Computed values

| crystal | space group | system | theory | result |
|---|---|---|---|---|
| BaCu3O4 | No. 65 | substitutional Co on the Cu site (site 2 of 2), 1 in 12 | r²SCAN | lattice constant a 5.514 angstrom; unit-cell edge length b 11.00 angstrom; unit cell dimension c 3.947 angstrom; average distance from the dopant site to its 4 nearest neighbors 1.911 angstrom; ΔV/V (per-atom volumes) 0.116 % |
| stannite Cu2CdSnTe4 | - | substitutional Si on the Te site, 1 in 16 | r²SCAN | lattice constant a 6.201 angstrom; unit cell dimension c 12.35 angstrom; average distance from the dopant site to its 4 nearest neighbors 2.453 angstrom; ΔV/V (per-atom volumes) -1.902 % |